First-principles data

## K3CeCl6 (space group R-3, rhombohedral)
r²SCAN+U results
energy above the hull (EAH): 30 meV per atom
density: 2.20 g/cm^3

## CeRh3B (space group Pm-3m, cubic)
DFT-r2SCAN results
per-atom electron population of the occupied B(2p) states: 2.4
centroid of the occupied B 2p PDOS (EF = 0): -4.65 eV

## HfTi2MnCo8 (space group R3m)
DFT-r2SCAN results
shear modulus G: 69.5 GPa
Young's modulus (Y): 185 GPa
Poisson ratio: 0.33
density: 8.76 g/cm^3
bulk modulus B: 178 GPa
universal anisotropy index A^U: 1.3

## K2PaBr6 (space group P2_1/c, monoclinic)
r²SCAN+rVV10 shifted to the HSE06 gap results
refractive index at 589 nm for light polarized at 3° to a: 1.75
refractive index along the b axis at 589 nm: 1.75
index of refraction at 589 nm almost perpendicular to the ab-plane: 1.76